First-principles data

Within r²SCAN, Ag1 Na1 Pd2 (space group I4/mmm, No. 139) is found to have a density of 8.70 g/cm³, an energy above competing phases of 87 meV/atom, a cohesive energy of 3.10 eV/atom and a states at Fermi level of 0.28 per eV per atom. Cu16 Ge7 Ir1 Mg8 Te32 (space group C2, No. 5) was studied in r²SCAN+rVV10, where its density equals 5.58 g/cm³, its energy above competing phases equals 76 meV/atom, its cohesive energy equals 3.36 eV/atom and its states at Fermi level equals 0.00 per eV per atom. Within r²SCAN+rVV10, Cd1 In6 Sn4 Sr3 (space group Immm, No. 71) is found to have a density of 6.40 g/cm³, a cohesive energy of 3.02 eV/atom and a states at Fermi level of 0.401 per eV per atom. Within r²SCAN, luzonite-type In0.25Ga0.75P is found to have a density of 4.31 g/cm³, an energy above competing phases of 25 meV/atom and a cohesive energy of 3.52 eV/atom. Ca2 Fe2 Ni15 (space group R-3m, No. 166) was studied in r²SCAN, where its density equals 7.50 g/cm³, its energy above competing phases equals 38 meV/atom, its cohesive energy equals 4.45 eV/atom and its states at Fermi level equals 0.86 per eV per atom. Within r²SCAN+rVV10, L21 Co2TaGa is found to have a density of 11.95 g/cm³, an energy above competing phases of -112 meV/atom, a cohesive energy of 5.72 eV/atom and a states at Fermi level of 0.18 per eV per atom. Within r²SCAN, MnZn5 (space group Cmmm) is found to have a density of 7.56 g/cm³, an energy above competing phases of 10 meV/atom, a cohesive energy of 1.81 eV/atom and a states at Fermi level of 0.35 per eV per atom. Cu6 La5 (space group Cmmm, No. 65) was studied in r²SCAN, where its density equals 6.79 g/cm³, its energy above competing phases equals 16 meV/atom, its cohesive energy equals 4.07 eV/atom and its states at Fermi level equals 0.74 per eV per atom. Hf1 La2 Se5 (space group Pnma, No. 62) was studied in r²SCAN, where its density equals 7.06 g/cm³, its energy above competing phases equals -4 meV/atom and its cohesive energy equals 5.41 eV/atom. S2 Se1 Y4 (space group R-3m, No. 166) was studied in r²SCAN, where its density equals 4.89 g/cm³, its energy above competing phases equals -1 meV/atom, its cohesive energy equals 5.44 eV/atom and its states at Fermi level equals 0.41 per eV per atom. Within r²SCAN, Ge1 O6 Si2 (space group C2/c, No. 15) is found to have a density of 3.83 g/cm³, an energy above competing phases of 75 meV/atom and a cohesive energy of 5.91 eV/atom. Within r²SCAN, ι-Ce7O12 is found to have a density of 6.57 g/cm³, an energy above competing phases of -22 meV/atom, a cohesive energy of 7.01 eV/atom and a states at Fermi level of 1.57 per eV per atom. Ca1 Pd2 Zr1 (space group Fm-3m, No. 225) was studied in r²SCAN, where its density equals 7.29 g/cm³, its energy above competing phases equals 132 meV/atom, its cohesive energy equals 4.55 eV/atom and its states at Fermi level equals 0.64 per eV per atom. Within r²SCAN+U, Ni2V4O9 (space group Cc) is found to have a density of 5.20 g/cm³ and an energy above competing phases of 21 meV/atom. Within r²SCAN+rVV10, Ce3 Pt3 Sb4 (space group I-43d, No. 220) is found to have a density of 10.58 g/cm³, an energy above competing phases of -25 meV/atom and a cohesive energy of 5.42 eV/atom. As1 Bi1 Cd1 Sn1 (space group R3m, No. 160) was studied in r²SCAN+rVV10, where its density equals 6.48 g/cm³, its energy above competing phases equals 195 meV/atom, its cohesive energy equals 2.50 eV/atom and its states at Fermi level equals 0.33 per eV per atom. S3 Sr2 Zn1 (space group Pnma, No. 62) was studied in r²SCAN+rVV10, where its density equals 4.00 g/cm³, its energy above competing phases equals 28 meV/atom and its cohesive energy equals 4.42 eV/atom. Within r²SCAN, zeta-phase Ta4C3 is found to have a density of 14.68 g/cm³, a cohesive energy of 8.52 eV/atom and a states at Fermi level of 0.20 per eV per atom. As1 Li1 O6 W1 (space group Pna21, No. 33) was studied in r²SCAN, where its density equals 5.85 g/cm³, its energy above competing phases equals 47 meV/atom and its cohesive energy equals 5.21 eV/atom. Within r²SCAN, Ag1 Cd1 Cu1 Si1 Te4 (space group I-4, No. 82) is found to have a density of 5.75 g/cm³, an energy above competing phases of 10 meV/atom and a cohesive energy of 2.92 eV/atom. Within PBEsol, Cu1 La1 Si1 (space group P63/mmc, No. 194) is found to have a density of 6.16 g/cm³, an energy above competing phases of -19 meV/atom and a states at Fermi level of 0.37 per eV per atom. B20 ReSi was studied in r²SCAN, where its density equals 13.13 g/cm³, its energy above competing phases equals 52 meV/atom, its cohesive energy equals 6.40 eV/atom and its states at Fermi level equals 0.62 per eV per atom. In the lab, ReSi (P213) shows a density of 13.04 g/cm³ (X-ray). Within r²SCAN, Ca4Sn4O11 (space group P1) is found to have a density of 5.38 g/cm³, an energy above competing phases of 94 meV/atom and a cohesive energy of 5.13 eV/atom. Within r²SCANh, In31 Os1 P32 (space group P-43m, No. 215) is found to have a density of 4.81 g/cm³ and an energy above competing phases of 47 meV/atom. Within r²SCAN+rVV10, Sb2 Te1 Y3 (space group Immm, No. 71) is found to have a density of 6.01 g/cm³, an energy above competing phases of -7 meV/atom, a cohesive energy of 5.03 eV/atom and a states at Fermi level of 0.30 per eV per atom. Ba1 Cu2 S2 (space group I4/mmm, No. 139) was studied in r²SCAN, where its density equals 5.72 g/cm³, its energy above competing phases equals 20 meV/atom and its cohesive energy equals 4.25 eV/atom. Ni1 Rh3 Sc4 (space group P4/mmm, No. 123) was studied in r²SCAN, where its density equals 6.96 g/cm³, its energy above competing phases equals 7 meV/atom, its cohesive energy equals 5.55 eV/atom and its states at Fermi level equals 0.48 per eV per atom. Bi3InO6 (space group R-3) was studied in r²SCAN, where its density equals 8.41 g/cm³, its energy above competing phases equals 58 meV/atom and its cohesive energy equals 3.97 eV/atom. Nb16O24F (space group P-1) (no spin) was studied in r²SCAN, where its density equals 6.84 g/cm³, its cohesive energy equals 6.68 eV/atom and its states at Fermi level equals 0.255 per eV per atom. Fe1 Gd2 Ni1 (space group P63/mmc, No. 194) was studied in r²SCAN, where its density equals 7.54 g/cm³, its energy above competing phases equals 63 meV/atom, its cohesive energy equals 4.44 eV/atom and its states at Fermi level equals 0.72 per eV per atom. La2Mn6Rh7TiO24 (space group P1) was studied in HSE06, where its density equals 6.93 g/cm³ and its energy above competing phases equals 26 meV/atom. Within r²SCAN+U+rVV10, post-perovskite Fe2O3 (space group Cmcm) is found to have a density of 5.60 g/cm³ and an energy above competing phases of 167 meV/atom. When Fe2O3 (hematite, R-3c) is measured, the density is 5.26 g/cm³ (from specific gravity).